First-principles data

Compound & Symmetry & System & Functional & E$_{vac}$ − E$_{CBM}$ [eV] \\
\hline
β-lithium orthotantalate & - & (001) surface plane, outermost layer Li$_3$TaO$_4$, subsurface Li$_3$TaO$_4$, from the bulk band edges & hybrid DFT (HSE06) & 1.52 \\
half-Heusler ScNiBi & - & (110) surface plane, outermost layer ScNiBi, subsurface ScNiBi, from the bulk band edges & hybrid DFT (HSE06) & 3.51 \\
Bi$_4$GeTe$_7$ & P-3m1, #164 & (0001) surface plane, outermost layer Te, subsurface Bi, Te and Ge, from the bulk band edges & r2SCAN+rVV10 & 4.29 \\
AlNb$_4$Te$_4$Se$_4$ & F-43m, #216 & (100) surface plane, outermost layer Te$_2$Se$_2$, subsurface Nb, from the bulk band edges & r2SCAN+rVV10 & 4.75 \\
barium aluminate & P2$_1$2$_1$2$_1$, #19 & (101) surface plane, outermost layer Ba$_4$O$_4$, subsurface O, from the bulk band edges & DFT (r2SCAN) & 0.39 \\
sodium orthostannate & P-1, #2 & (2-21) surface plane, outermost layer NaO (out of Na$_4$SnO$_4$), subsurface Na$_3$SnO$_3$ (out of Na$_4$SnO$_4$) and Na$_4$SnO$_4$, from the bulk band edges & DFT (r2SCAN) & 2.29 \\
scandium(III) telluride & Immm, #71 & (001) surface plane, outermost layer half a layer of Te, subsurface Sc, from the bulk band edges & r2SCAN+rVV10 & 5.19 \\
RuSbAs & Pmn2$_1$, #31 & (011) surface plane, outermost layer As, subsurface As and Ru, from the bulk band edges & DFT (r2SCAN) & 4.79 \\